Calculated properties

LDA predicts that CsK2Cl3 (C2/m) has a static k value of 9.2.